gaseous IrCl(CO)3⁻ (doublet, anion of: tricarbonylchloroiridium) was studied in ωB97X-D3(BJ), where its largest ∠C–Ir–Cl equals 168 °.